{"formula": "SnMg₆Ca₂P₆", "sg": "R3̄", "xc": "DFT (r2SCAN)", "G-modulus [GPa]": 43, "Young modulus [GPa]": 104}